Formula, Symmetry, System, Method, Remark, Result
"splitting of CH3NH2* into CH3* and NH2* on the scandium/silicon-terminated (010) face of ScSi (c the shortest axis, b the longest)", -, -, harmonic transition-state theory on RPBE//rev-vdW-DF2, -, "log10 kf(200 °C) in s⁻¹ -1.5; log10 kf(300 °C) in s⁻¹ 1.1; log10 kf(400 °C) in s⁻¹ 2.9; log₁₀(k_−1/s⁻¹), reverse step, per site with θ = 1 for each reacting adsorbate, T = 300 °C -9.3; log10 of the reaction probability per gas-surface collision at 300 °C -9.8"
InGaZnO4 (amorphous), -, "reaction In-O + HCl → In-Cl + H-O of one molecule with one In-O bond, lowest located in a site search for this bond type", r2SCAN+rVV10, this method missed its lab check on reaction energies; a learned potential made the glass; the search is unsure in glasses with a metal; includes a lasting rearrangement of the glass, product-state energy with the free molecule plus empty glass as the zero of energy (negative = more stable) -0.63 eV
GaN(10-10) fully covered with Ga–NH2 and N–H groups (one adsorbate per top-layer Ga or N), -, "band of the antisymmetric deformation of CH3 bonded to Si (6 modes per cell) at the reacting site after the step N-H* + SiMe3(NMe2) → N-SiMe3* + HNMe2, computational cell 1.0 nm² in area", rev-vdW-DF2, not checked against measurements; the product may have lower forms, IR band intensity per simulation cell (electric field along the surface normal) 10 km/mol
Si on Hf's site near the interface of Hf0.5Zr0.5O2/SiO2 on Si(001), -, "site bound to 6 O in a-Hf0.5Zr0.5O2, 0.9 Å away from interface 2, the first between SiO2 and Hf0.5Zr0.5O2", TASK, one site in one model; one charge is only metastable; the glass itself may hold the carrier; not converged with the cell's size; the same calculation in HSE06 missed its lab check, "Et − Ev (0/-1), Si 1.48 eV"
lithium fluoride, Fm-3m, "(001)[110] shear loading, all other σij = 0", r²SCAN, -, interatomic distance of the most elongated Li-F neighbor pair at 0% applied shear strain 1.995 Å; interatomic distance of the most elongated Li-F neighbor pair at 1.4% applied shear strain 1.995 Å; interatomic distance of the most elongated Li-F neighbor pair at 3.5% applied shear strain 1.998 Å; interatomic distance of the most elongated Li-F neighbor pair at 7% applied shear strain 2.008 Å; interatomic distance of the most elongated Li-F neighbor pair at 10.5% applied shear strain 2.026 Å; interatomic distance of the most elongated Li-F neighbor pair at 14% applied shear strain 2.050 Å
"(0001) surface of α-Al2O3, hydroxylated with 15.3 bridging OH per nm²", -, "reaction O-H* + SnCl4 → O-SnCl3* + HCl (first ligand exchange), simulation box cross-sectional area: 1.37 nm2", transition-state theory on rev-vdW-DF2//r2SCAN+rVV10, r2SCAN+rVV10 missed its lab check on barriers; the products lie above the transition state, log_10 k(100 °C) for barrier crossing by the adsorbed reactant (k in s⁻¹) 4.8; log_10 k(200 °C) for barrier crossing by the adsorbed reactant (k in s⁻¹) 6.4; log_10 k(300 °C) for barrier crossing by the adsorbed reactant (k in s⁻¹) 7.5; log_10 k(400 °C) for barrier crossing by the adsorbed reactant (k in s⁻¹) 8.2
reaction Ru(acac)2(CO)2* → Ru(CH3C(O)CC(CH3)O)(acac)(CO)2* + H* on Al-terminated RuAl(100) precovered with 11.2 H per nm², -, "1.61 nm² cell, acac: acetylacetonate", optB88-vdW//rev-vdW-DF2, "the same calculation in rev-vdW-DF2 missed its lab check on clean surfaces' barriers; the barrier may be far too high, as the path may not begin at the reactant's lowest pose; any barrier to entering the layer is left out", "apparent activation barrier, referenced to the gas-phase reactant -3.30 eV"
amorphous phase of In-Ga-Zn-O with 4:1:1 cation stoichiometry, -, "O atom (bonded to 4 In; 3.06 Å from the defect) at an O vacancy (charge +2; the missing O was bonded to 3 In and 1 Ga; nearest metals Ga at 2.3 Å, In at 2.6 Å, In at 2.6 Å, In at 2.6 Å and Zn at 2.7 Å)", r²SCAN, such values missed their lab check; a learned potential made the glass, ¹⁷O quadrupole coupling C_Q (eQV_zz/h) -2.67 MHz; asymmetry parameter η of the electric field gradient tensor 0.87
OH-terminated amorphous HfO2 (6.7 OH nm⁻²), -, "intact adsorbed SiI4, coverage 0.84 × 10¹⁴ cm⁻²", r2SCAN on r2SCAN+rVV10 geometries, "one small patch, and a learned potential made the glass; at best metastable, as a reacted form is lower", ΔE_vac relative to the adsorbate-free surface 1.57 eV
hydrolysis of the Si–Ge bond in the SiGe cluster model Si(GeH3)(OH)2-GeH3 by H2O in aqueous solution, -, "associative mechanism, in pure water, 6 extra water molecules treated explicitly", r2SCAN-D4/SMD//B3LYP-D4, "this method missed its lab check; in ωB97M-V/SMD it lies below a neighboring minimum, so is no barrier from that side", "G_rel of the 3rd TS (H transfer, T = 25 °C, zero at separated reactants) 20.5 kJ/mol"
MoOCl3 on the (110) surface of molybdenum precovered with 10.7 silicon atoms per nm², -, slab area 1.12 × 10⁻¹⁴ cm² per cell, RPBE//rev-vdW-DF2, the same calculation in rev-vdW-DF2 missed its lab check on clean surfaces; the surface itself rearranges, E_ads (negative if bound) -0.65 eV
substitutional C on an Hf site near the amorphous HfO2/amorphous InGaZn4O7 interface, -, "within a-HfO2, 1.2 Å beyond interface 1, first shell of 5 O", HSE06, one site in one model; a metastable level; includes a wider rearrangement of the stack; involves a charge at which the stack's own anions bond to each other; this method missed its lab check, (+2/+1) charge transition level above the a-InGaZn4O7 VBM 2.29 eV; conduction band minimum of amorphous InGaZn4O7 minus the (+2/+1) charge transition level 0.19 eV; (+2/+1) charge transition level above the a-HfO2 VBM 2.02 eV; conduction band minimum of amorphous HfO2 minus the (+2/+1) charge transition level 3.53 eV
iridium monosilicide, Pnma, "isolated 1.26 nm thick (001) slab, 16-atomic-layer slab, both surfaces Si-terminated, unrelaxed spacing of 0.89 Å to the subsurface Ir layer, T = 300 K, transport along [100]", r²SCAN, not checked against measurements, ballistic electrical conductance per unit width with a rigid -0.2 eV shift of the Fermi level 3.86 G₀/nm; ballistic electrical conductance per unit width with a rigid -0.1 eV shift of the Fermi level 3.26 G₀/nm; ballistic electrical conductance per unit width with a rigid +0.1 eV shift of the Fermi level 3.27 G₀/nm; ballistic electrical conductance per unit width with a rigid +0.2 eV shift of the Fermi level 3.54 G₀/nm
amorphous Ga-Zn oxide (Ga:Zn = 2:1), -, "O atom (bonded to 2 Ga and 1 Zn; 3.23 Å from the defect) at interstitial H (charge -1; as H on metal; nearest metals Ga at 1.6 Å, Ga at 2.5 Å, Zn at 2.6 Å, Ga at 2.9 Å and Ga at 3.1 Å)", LAK on r2SCAN geometries, such values missed their lab check; a learned potential made the glass; usually not the lowest form at this charge, ¹⁷O quadrupole coupling C_Q (eQV_zz/h) -2.12 MHz
O out-diffusion at Si-terminated ZrSi2(021), -, "axis convention c < a < b, Γ_O = 1.6 nm⁻², subsurface (0–2.58 Å) to surface, between the most stable sites", rev-vdW-DF2 + harmonic transition-state theory, not checked against measurements; a lower route may have been missed, log10 of the rate coefficient in 1/s at 200 °C 3.6; log10 of the rate coefficient in 1/s at 300 °C 5.2; log10 of the rate coefficient in 1/s at 400 °C 6.4
"Si(100)-(2×1), with one F on each dimer atom", -, "F atom (in CF2; bonded to C; one of 2 alike) of reacted CF2 (inserted into a surface Si-Si bond), coverage 0.85 per nm²", HSE06 ΔSCF on r2SCAN+rVV10 geometries, other products may be lower, "F 1s BE (vs. E_vac of the adsorbate-free surface, one-point calibration to experiment) 692.14 eV"
β-gallium sesquioxide, -, "Fe–Ge complex (Fe_Ga–Ge_Ga), minimum-energy configuration at every charge state", HSE06, the supercell may bias an open shell's anisotropy; not checked against measurements, "ΔE_form at ε_vol = -1.5% (hydrostatic), q = +1, EF at VBM 16 meV; ΔE_form at ε_vol = +1.5% (hydrostatic), q = +1, EF at VBM -17 meV; E_form(ε_biax = -2%) − E_form(ε_biax = 0), (001) plane, q = +1, EF = EV 33 meV; E_form(ε_biax = +2%) − E_form(ε_biax = 0), (001) plane, q = +1, EF = EV 56 meV; change in defect formation energy at -1% strain under uniaxial stress along [100], charge state +1, Fermi level at the VBM 9 meV; change in defect formation energy at +1% strain under uniaxial stress along [100], charge state +1, Fermi level at the VBM -8 meV"
aluminium nitride, -, "C–Ga complex (C_N–Ga_Al), charge 0, spin 1/2, about C1 symmetry, nucleus: Al with 3 N at 1.88 to 1.91 Å and 1 C at 1.94 Å, 1.94 Å from the atom with the most spin", PBEsol on HSE06 geometries, -, quadrupole coupling constant CQ(²⁷Al) 4.46 MHz; integrated spin magnetization in the atom's Voronoi volume 0.011 electrons
"beta-Si3N4 (0001) surface, 6.0 NH2/nm² + 6.0 NH/nm²", -, "reaction N-H* + Cu(dmap)2 → N-Cu(dmap)* + Hdmap (first ligand exchange; dmap = 1-dimethylamino-2-propoxo), slab model with a 1.50 nm² lateral cell", r2SCAN+rVV10, this method missed its lab check on barriers, "energy barrier measured from the adsorbed state 0.96 eV; ETS − E(separated reactants) 0.03 eV; backward barrier from the adsorbed products 0.05 eV; overall reaction barrier, maximum energy rise from any state to a subsequent state, including product desorption 1.48 eV"
4H-carborundum, -, "S–vacancy complex (S_C–v_Si), hk configuration, C(h) and Si(k) sites, total magnetic moment 1 μ_B for q = -1 and 0 μ_B for q = -2", HISS, -, mass-weighted displacement ΔQ between charge states -1 and -2 0.82 amu^½ Å; maximum atomic displacement between charge states -1 and -2 0.08 Å
amorphous phase of In-Ga-Zn-O with 1:3:2 cation stoichiometry, -, "O atom (neighbours Ga at 1.83 Å (which has 4 O), Ga at 1.89 Å (4 O), Zn at 2.18 Å (5 O), In at 2.50 Å (6 O); 3.86 Å from the defect) at an O vacancy (charge +2; the missing O was bonded to 3 Ga; nearest metals Ga at 1.9 Å, Ga at 2.1 Å, Ga at 2.4 Å, Ga at 3.3 Å and Ga at 3.3 Å)", r²SCAN, "not checked against measurements; a learned potential made the glass; includes a lasting rearrangement of the glass; without the cell's charged background, about 0.2 eV higher per unit of positive charge; with the core hole its sign may differ", O 1s XPS binding energy shift (initial-state approximation) referenced to the mean of all O sites in the defect-free film 0.86 eV; initial-state ΔBE(O 1s) vs. the same atom without the defect 0.72 eV
MgO, Fm-3m, "Tc on Mg's site, charge +3, spin 1, about D4h symmetry, nucleus: Mg with 6 O at 2.03 to 2.18 Å, 3.06 Å from the atom with the most spin, mean of 8 alike", HSE06, the isotropic part lacks core polarization, isotropic HFCC of magnesium-25 -1.03 MHz; axial component b of the ²⁵Mg hyperfine tensor (A∥ = A_iso + 2b) -0.21 MHz
single hydrogen solute atom on a substitutional site 5.4 Å below the (100) surface of copper, -, "vacancy formation included, H at the side of the vacancy", BEEF-vdW on rescaled rev-vdW-DF2 geometries, the same calculation in rev-vdW-DF2 missed its lab check on pure metals, H-for-Cu substitution energy vs. ½ H2(g) and bulk Cu 1.37 eV
"bare InAs film surface, (110) orientation", -, "reaction Ti(NMe2)4 → Ti(NMe2)3* + NMe2* (dissociative adsorption), slab model with a 1.57 nm² lateral cell", r2SCAN+rVV10, not checked against measurements, adsorption energy before reaction (negative if bound) -1.33 eV; energy of the product relative to the separated reactants -0.93 eV